Computed values

Compound  Symmetry  Case  Functional  Calculated band gap [eV]
tetragonal SnPbO2  P4mm, no. 99  -  DFT (LDA)  0.70
orthorhombic BeCd3S2Se2  Cmm2, no. 35  -  PBEsol+SOC  1.22
orthorhombic Ti4CN3  Cmmm, no. 65  (100) plane strained biaxially by +0.5%  PW91  0.00
CaZrSi2  Amm2  -  DFT-PBE  0.00